First-principles data

1. Gd3SbO7 [Cmcm, no. 63]: PBE+U volume 14.1 Å³ per atom
2. aluminum nitride [P-6m2, no. 187]: rVV10 lowest optical phonon at the zone centre (negative if imaginary) -116.8 cm⁻¹
3. InGa2SbBi2 [P3m1, no. 156], biaxially strained by +1.5% in the (0001) plane: r2SCAN lattice constant a 4.612 Å, lattice constant c 11.02 Å, density 6.495 g/cm³, mean distance to the nearest neighbour 2.745 Å, shortest distance from Bi to its first shell of neighbours 2.753 Å, longest distance from Bi to its first shell of neighbours 2.923 Å
4. PbZrO3 [Pm-3m], at 5 GPa: HSEsol calculated smallest direct gap 3.406 eV
5. LiZnC12 (lithium zinc carbide) [P6/mmm, no. 191]: PBE volume 13.5 Å³ per atom
6. TiPtSe2Te2 [Pm, no. 6]: PBE (remark: doubtful) density of states within about 0.2 eV of the Fermi level 0.201 states/eV per atom
7. Li8WO6 (lithium tungsten oxide) [R-3, no. 148], biaxially strained by -3% in the (0001) plane: MACE-MPA-0 (machine-learned potential) volume 8.8 Å³ per atom
8. silver chromium disulfide [R3m, no. 160], spin polarization neglected: PBEsol lattice constant a 3.059 Å, lattice constant c 22.75 Å, density 6.053 g/cm³, mean distance to the nearest neighbour 2.326 Å; vs expt.: AgCrS2 (R3m): a = 3.487 Å
9. ordered In0.5Ga0.5Te [I222, no. 23]: SevenNet-l3i5 (machine-learned potential) volume 31.4 Å³ per atom
10. SnGe2N4 [Imma, no. 74]: PBE lattice constant a 6.072 Å, lattice constant b 6.116 Å, lattice constant c 8.593 Å, density 6.660 g/cm³, mean distance to the nearest neighbour 1.982 Å, shortest distance from Sn to its first shell of neighbours 2.146 Å
11. niobium mononitride [P63mc, no. 186]: PET-MAD-S 1.6 (machine-learned potential) energy relative to the WC type structure 443.9 meV/atom
12. intermetallic Li4Pd3AuPb4 [C222, no. 21]: SevenNet-0 (machine-learned potential) shear modulus (Hill average) 4.62 GPa, Young's modulus (Hill average) 13.38 GPa
13. bismuth antimonate [P-4m2, no. 115], under 10 GPa: optB88-vdW calculated band gap 0.00 eV
14. ordered GeS0.5Se0.5, freestanding sheet, uniaxial strain εxx = +2%, x ∥ shortest lattice vector: PBEsol lowest optical phonon at the zone centre (negative if imaginary) 61.67 cm⁻¹
15. neodymium oxytelluride [P-3m1, no. 164]: MACE-MPA-0 (machine-learned potential) lowest optical phonon at the zone centre (negative if imaginary) 83.26 cm⁻¹
16. intermetallic Ru4Pt2NiAl7 [P4mm, no. 99], -1.2% uniaxial deformation along [110]: MACE-MPA-0 (machine-learned potential) volume 13.5 Å³ per atom
17. vacancy-ordered double perovskite Cs2PbCl6 [Fm-3m], +0.75% uniaxial strain along [111]: HSE06@PBE calculated smallest direct gap 2.554 eV
18. zinc-blende indium bismuthide: MS2 energy relative to the P4/nmm structure 58.31 meV/atom
19. Bi2Te3-type diindium tritelluride [R-3m, no. 166]: r2SCAN+D4 density of states within about 0.2 eV of the Fermi level 0.227 states/eV per atom
20. TiNiGe2Si2 [C2, no. 5]: r2SCAN volume 14.4 Å³ per atom
21. TaNbMo2P4 [Amm2], +3% biaxial strain in the (001) plane: r2SCAN longest distance from Nb to its first shell of neighbours 2.557 Å, strain normal to the (001) plane -2.389 %
22. SbAlPAs [P3m1, no. 156]: r2SCAN volume 28.2 Å³ per atom
23. intermetallic CoRuAl2 [P4/mmm, no. 123]: r2SCAN density of states within about 0.2 eV of the Fermi level 0.479 states/eV per atom, mean Fermi velocity 4.497 10⁵ m/s
24. Ga5InN6 [P3m1], -0.5% biaxial strain in the (0001) plane: r2SCAN lattice constant a 3.221 Å, lattice constant c 15.95 Å, density 6.341 g/cm³, mean distance to the nearest neighbour 1.955 Å, shortest distance from N to its first shell of neighbours 1.921 Å, longest distance from N to its first shell of neighbours 2.175 Å
25. VSi (vanadium silicide) [Amm2, no. 38]: PBEsol density of states within about 0.2 eV of the Fermi level 0.550 states/eV per atom, mean Fermi velocity 4.451 10⁵ m/s
26. In2TaNbP4I4, freestanding sheet: PBE formation energy -0.24 eV per atom
27. SrSnZr2O6 (strontium tin zirconium oxide) [P4/mmm, no. 123]: r2SCAN volume 14.3 Å³ per atom
28. Ti3ReS5Se3 [P3m1, no. 156], keeping the Mo3ReS5Se3 lattice: r2SCAN+D3(BJ)-ATM magnetic moment 0.05 μB per atom
29. Nb4TaC2N3 [P-6m2, no. 187]: rSCAN density of states within about 0.2 eV of the Fermi level 0.434 states/eV per atom
30. LiGaAsCl [I212121, no. 24], biaxially strained by -1% in the (010) plane: PBE calculated band gap 1.20 eV
31. β-silicon nitride [P63/m, no. 176], biaxially strained by +1.2% in the (0001) plane: PBEsol lattice constant a 7.716 Å, lattice constant c 2.897 Å, density 3.119 g/cm³, mean distance to the nearest neighbour 1.746 Å, shortest distance from Si to its first shell of neighbours 1.746 Å, longest distance from Si to its first shell of neighbours 1.755 Å; vs expt.: unstrained Si3N4 (hexagonal, P63/m): a = 7.608, c = 2.911 Å (298 K, hexagonal form with the shorter c axis); unstrained Si3N4 (β, P63/m): density = 3190 kg/m³ (theoretical pore-free density)
32. InGa2AlO6 (indium gallium aluminum oxide) [Cm, no. 8], +1.5% shear deformation between [001] and [010]: PBE mean distance to the nearest neighbour 1.874 Å, shortest distance from Ga to its first shell of neighbours 1.830 Å, longest distance from Ga to its first shell of neighbours 2.209 Å